HSE06 gives NiGeN<sub>2</sub> (#194) a density of states within about 0.2 eV of the Fermi level of 0.183 states/eV per atom.
GGA-PBEsol gives Ni3PtN (Pm-3m) a density of states within about 0.2 eV of the Fermi level of 1.415 states/eV per atom, a shear modulus (Hill average) of 74.70 GPa, a Young's modulus (Hill average) of 204.6 GPa, an elastic constant C11 of 396.3 GPa, an elastic constant C12 of 193.9 GPa and an elastic constant C44 of 60.86 GPa.
r2SCAN+D3(BJ) predicts that Ti<sub>3</sub>S<sub>4</sub>Se<sub>2</sub> (#156) has a density of states within about 0.2 eV of the Fermi level of 0.178 states/eV per atom.
GGA-PBEsol gives AgPt (#129) (using the RuPt cell parameters) a density of states within about 0.2 eV of the Fermi level of 0.779 states/eV per atom, a mean Fermi velocity of 4.537 10⁵ m/s, a Drude plasma energy (mean over directions) of 6.572 eV, a Drude plasma energy (in the basal plane) of 7.305 eV, a resistivity times mean free path, ρλ (mean over directions) of 7.480 10⁻¹⁶ Ω m² and a resistivity times mean free path, ρλ (in the basal plane) of 5.975 10⁻¹⁶ Ω m².
HSE06 gives YIrPO (#129) a density of states within about 0.2 eV of the Fermi level of 0.185 states/eV per atom.
r2SCAN+SOC predicts that PbGe (Pmma) has a density of states within about 0.2 eV of the Fermi level of 0.269 states/eV per atom and a mean Fermi velocity of 5.764 10⁵ m/s.
HSE06 gives CoSi (Immm) a density of states within about 0.2 eV of the Fermi level of 0.203 states/eV per atom and a mean Fermi velocity of 5.132 10⁵ m/s.
HSE06 gives SrMgCu<sub>2</sub>Zn<sub>2</sub> (#164) (using the SrMgAu<sub>2</sub>Zn<sub>2</sub> cell parameters) a density of states within about 0.2 eV of the Fermi level of 0.410 states/eV per atom.
LDA gives Si<sub>3</sub>C (#115) ((001)-plane biaxial strain: -0.8%) a density of states within about 0.2 eV of the Fermi level of 0.162 states/eV per atom and a mean Fermi velocity of 4.326 10⁵ m/s.
GGA-PBEsol predicts that Pd<sub>4</sub>PtAg<sub>4</sub> (#139) has a density of states within about 0.2 eV of the Fermi level of 0.526 states/eV per atom.
r2SCAN+rVV10 predicts that Sr<sub>3</sub>CuAg<sub>2</sub>As<sub>3</sub> (#155) ((10-10)-plane biaxial strain: -2%) has a density of states within about 0.2 eV of the Fermi level of 0.130 states/eV per atom, an energy relative to the unstrained cell of 7.511 meV/atom and a mean in-plane stress, positive in tension of -2.610 GPa.
vdW-DF3-opt2 predicts that MoRu<sub>2</sub>Ni<sub>2</sub> (#107) (shear strain of +4.5% between the [001] and [110] directions) has a density of states within about 0.2 eV of the Fermi level of 1.201 states/eV per atom.
r²SCAN predicts that Sc2P (P4/nmm) (on the lattice of Sc2As) has a density of states within about 0.2 eV of the Fermi level of 0.777 states/eV per atom, a Drude plasma energy (mean over directions) of 3.007 eV, a Drude plasma energy (in the basal plane) of 3.569 eV, a Drude plasma energy (along c) of 1.291 eV, a resistivity times mean free path, ρλ (mean over directions) of 17.20 10⁻¹⁶ Ω m² and a resistivity times mean free path, ρλ (in the basal plane) of 12.26 10⁻¹⁶ Ω m².
r²SCAN gives CaZnSi (#194) a density of states within about 0.2 eV of the Fermi level of 0.200 states/eV per atom.
GGA-PBEsol gives ScCo<sub>3</sub>B<sub>2</sub> (#191) (uniaxial strain ε = +1% along [11-20]) a density of states within about 0.2 eV of the Fermi level of 0.509 states/eV per atom, an energy relative to the unstrained cell of 1.109 meV/atom and a uniaxial stress, positive in tension of 3.228 GPa.
GGA-PBEsol gives Nb4TaCN4 (P-6m2) a density of states within about 0.2 eV of the Fermi level of 0.298 states/eV per atom, a shear modulus (Hill average) of 207.8 GPa, a Young's modulus (Hill average) of 515.5 GPa, an elastic constant C11 of 579.4 GPa, an elastic constant C12 of 226.2 GPa and an elastic constant C13 of 140.7 GPa.
r²SCAN gives TiNi (Pnma) (on the lattice of TiIr) (remark: doubtful: the average over energy may be far from the value at the Fermi level itself, and can even change the other way) a density of states within about 0.2 eV of the Fermi level of 0.826 states/eV per atom.
r2SCAN+rVV10 predicts that NiAgTe (#129) has a density of states within about 0.2 eV of the Fermi level of 0.521 states/eV per atom.
MS-PBEl predicts that Y<sub>5</sub>RuAl<sub>4</sub> (#123) has a density of states within about 0.2 eV of the Fermi level of 0.318 states/eV per atom.
LDA (VWN) predicts that VS<sub>2</sub> (#166) ((0001)-plane biaxial strain: +1.6%) has a density of states within about 0.2 eV of the Fermi level of 0.801 states/eV per atom, a mean Fermi velocity of 2.743 10⁵ m/s and a largest spin moment on one atom of 0.000 μB.
r²SCAN gives LaGaSi (#109) a density of states within about 0.2 eV of the Fermi level of 0.291 states/eV per atom.
rev-vdW-DF2 gives VRh<sub>7</sub> (#225) a density of states within about 0.2 eV of the Fermi level of 0.998 states/eV per atom.
r²SCAN gives Pt<sub>3</sub>Zn (#139) a density of states within about 0.2 eV of the Fermi level of 1.100 states/eV per atom, a mean Fermi velocity of 2.744 10⁵ m/s, a Drude plasma energy (mean over directions) of 4.699 eV, a Drude plasma energy (in the basal plane) of 4.816 eV, a resistivity times mean free path, ρλ (mean over directions) of 9.256 10⁻¹⁶ Ω m² and a resistivity times mean free path, ρλ (in the basal plane) of 7.940 10⁻¹⁶ Ω m².
r2SCAN+rVV10 gives AlScIrPt (F-43m) a density of states within about 0.2 eV of the Fermi level of 0.554 states/eV per atom, a mean Fermi velocity of 5.416 10⁵ m/s, a Drude plasma energy (mean over directions) of 5.881 eV and a resistivity times mean free path, ρλ (mean over directions) of 9.384 10⁻¹⁶ Ω m².
optPBE-vdW gives TiAlSe (#129) a density of states within about 0.2 eV of the Fermi level of 0.703 states/eV per atom, a shear modulus (Hill average) of 46.57 GPa, a Young's modulus (Hill average) of 119.6 GPa, an elastic constant C11 of 137.5 GPa, an elastic constant C12 of 101.9 GPa and an elastic constant C13 of 54.17 GPa.
r2SCAN+rVV10 predicts that TaIrCu (#44) has a density of states within about 0.2 eV of the Fermi level of 0.496 states/eV per atom and a mean Fermi velocity of 4.891 10⁵ m/s.
WC gives ScPo (#194) a density of states within about 0.2 eV of the Fermi level of 0.950 states/eV per atom.
HSE03 gives La<sub>4</sub>Sc (#166) (at a pressure of 1.5 GPa) a density of states within about 0.2 eV of the Fermi level of 1.237 states/eV per atom.
GGA-PBEsol predicts that Sr2FeAgO6 (R-3) has a density of states within about 0.2 eV of the Fermi level of 0.385 states/eV per atom, a spin polarisation near the Fermi level of -11.81 % and a largest spin moment on one atom of 2.377 μB.
HSE06 predicts that GaAl<sub>3</sub>N<sub>3</sub>As (#156) ((0001)-plane biaxial strain: -0.8%) has a density of states within about 0.2 eV of the Fermi level of 0.089 states/eV per atom, an energy relative to the unstrained cell of 1.461 meV/atom and a mean in-plane stress, positive in tension of -2.399 GPa.
PBEsol+SOC predicts that Ba2IrZnO6 (Fm-3m) (remark: not the ground state) has a density of states within about 0.2 eV of the Fermi level of 0.512 states/eV per atom, a largest spin moment on one atom of 0.797 μB and a largest orbital moment on one atom, in size of 0.080 μB.
HSE06 predicts that Y3ZrO (Pm-3m) has a density of states within about 0.2 eV of the Fermi level of 1.058 states/eV per atom.